Computed values

At the RPBE level, Si dangling bond with two N and one O back bonds near the Si(001)/Si4O5N2 interface (4.1 Å into the amorphous Si4O5N2 from interface 1, total charge 0, reaction: Si-Cl + H2O → Si-OH + HCl) (remark: one path at one site in one model; an end point may not be fully relaxed; the path dips below its start; not checked against measurements) shows an energy of the initial state relative to the neutral passivated site alone and H2O in the gas of 0.46 eV.

At the HSE06 ΔSCF on r2SCAN+rVV10 geometries level, a C atom (in C2H9N2Si; bonded to 3 H and Si; one of 2 alike) of the adsorbed product of the step O-SiMe2(NMe2)* + N2H4 → O-SiMe2(NHNH2)* + HNMe2 (earlier: SiMe2(NMe2)2 binds at O-H and loses NMe2 as HNMe2) on α-cristobalite SiO2 (101) with silanol number α_OH = 4.9 nm⁻² (single silanols) (surface concentration Γ = 0.61 nm⁻²) (remark: not checked against measurements; the product may have lower forms) shows a core-level C 1s binding-energy shift (relative to C bonded to 3 H and Si in gaseous SiMe2(NMe2)2) of 0.50 eV.

According to HSE06 on r2SCAN geometries, an O atom (bonded to 1 In, 1 Ga and 2 Zn; 3.30 Å from the defect) at an O vacancy (charge +2; the missing O was bonded to 1 In and 2 Zn; nearest metals In at 2.2 Å, Zn at 2.4 Å, Zn at 2.5 Å, Ga at 2.7 Å and Ga at 2.8 Å) in amorphous InGaZnO4 (remark: such values missed their lab check; a learned potential made the glass) has a quadrupole coupling C_Q of ¹⁷O of -2.17 MHz.

At the r2SCAN+rVV10 level, a single Au adatom on monolayer h-BN (unreacted with the surface) (remark: this method missed its lab check) shows a binding energy against the free atom (positive if bound) of 0.54 eV.

According to DLPNO-CCSD(T)/CBS//B3LYP-D4 plus ωB97M-V/SMD solvation, the aqueous oxidation of the Si-C bond of SiF3-CH3 (a cluster model of a low-k organosilicate) by H2O2 with F⁻ (3 further explicit waters, etchant at 1 mol/L, its parts already together, multistep oxidation) (remark: this method missed its lab check) has a Gibbs energy barrier at 25 °C (largest rise from the reactants or any minimum reached first, even off the path) of 143.3 kJ/mol and a log10 of the Eyring rate per bond in s⁻¹ (25 °C, 1 mol/L of preassociated etchant) of -12.3.

According to transition-state theory on optB88-vdW//r2SCAN+rVV10, the reaction HfCp(NMe2)3 → C11H22HfN3* + H* (by C-H scission; HfCp(NMe2)3 = (cyclopentadienyl)tris(dimethylamido)hafnium) at a full inhibitor layer of benzenethiol (bound by PhSH → C6H5* + S* + ½ H2; 1.9 per nm²) on bare ruthenium(0001) (1.57 nm² slab cell, gas phase at 10 Pa) (remark: not checked against measurements; the inhibitors move aside, over an unknown barrier; with estimated vibrations) has a Arrhenius activation energy of the reaction from the adsorbed state (250 °C) of 1.45 eV, a log10 of the rate constant of the reaction from the adsorbed state in s⁻¹ (250 °C) of -5.6 and a log10 of the reaction probability per collision (250 °C) of -15.5.

At the r2SCAN+rVV10 on rescaled r2SCAN geometries level, interstitial He in Ir in Fm-3m (another low site, He next to 3 Ir, 1.62 Å from the nearest ideal Ir site) (remark: not checked against measurements) shows a relative energy (above r2SCAN's most stable site, which has He next to 4 Ir; without zero-point energy) of 0.02 eV.

At the transition-state theory on rev-vdW-DF2//r2SCAN+rVV10 level, the reaction [C2H3O2]* + HfCp(OMe)3 → OMe* + [C2H3O2]Hf(C5H5)(OMe)2 (HfCp(OMe)3 = (cyclopentadienyl)trimethoxohafnium) at a full inhibitor layer of acetic acid (bound by AcOH + NH2* → C2H3O2* + NH3; 4.3 per nm²), less one molecule per cell, on amorphous Si3N4 with surface densities of 4.3 NH2 and 4.3 NH per nm² (1.16 nm² slab cell, gas phase at 10 Pa) (remark: not checked against measurements; its edge-sharing tetrahedra may be unusually reactive; one patch of a glass that a learned potential made; the slab has a lower form; with estimated vibrations) shows a log10 of the rate constant of the reaction from the adsorbed state in s⁻¹ (250 °C) of -8.0.

At the LAK on r2SCAN geometries level, an O atom (bonded to 2 In and 1 Ga; 3.95 Å from the defect) at interstitial H (charge +1; as a hydroxyl; nearest metals Ga at 2.3 Å, In at 2.5 Å, In at 2.5 Å, Ga at 2.7 Å and Ga at 2.9 Å) in amorphous In-Ga oxide (In:Ga = 1:2) (remark: such values missed their lab check; a learned potential made the glass) shows a quadrupole coupling C_Q of ¹⁷O of 2.92 MHz.

According to harmonic transition-state theory on RPBE//rev-vdW-DF2, the reaction SiH2I2* → SiHI2* + H* on Si-terminated CoSi2(111) precovered with 4.0 (Cp) per nm² (slab area 1.49 × 10⁻¹⁴ cm² per cell) (remark: the layer rearranges into a higher form than its reference, and a lower one may exist) has a log10 of the backward rate constant in s⁻¹ (300 °C, per site at unit coverages) of 12.2.

According to transition-state theory on RPBE//r2SCAN+rVV10, the etch step (*O)(*Si)(*SiH)SiF + HF(g) → (*O)(*Si)SiF2 + *SiH2 (HF breaking the Si-Si dimer bond; O inserted in one of its back bonds) on H-terminated Si(100)-(2×1), one H per dimer atom (periodic surface cell, 1.18 nm² in area) (remark: r2SCAN+rVV10 missed its lab check on barriers) has a log10 of the rate of crossing the barrier in s⁻¹ (from the gas at 1 Torr, per free site, 25 °C) of -19.7, a log10 of the rate of crossing the barrier in s⁻¹ (from the gas at 1 Torr, per free site, 250 °C) of -9.9 and a log10 of the rate of crossing the barrier in s⁻¹ (from the gas at 1 Torr, per free site, 600 °C) of -4.5.

At the scalar-relativistic CCSD(T) level, an isolated pair of neutral Y and Sb atoms (lowest electronic state found, head-on collision, by centre-of-mass energy) (remark: not checked against measurements) shows a distance of closest approach (at 1 eV) of 2.130 Å, a distance of closest approach (at 3 eV) of 2.033 Å, a distance of closest approach (at 10 eV) of 1.821 Å, a distance of closest approach (at 100 eV) of 1.232 Å, a distance of closest approach (at 300 eV) of 0.951 Å and a distance of closest approach (at 1000 eV) of 0.700 Å.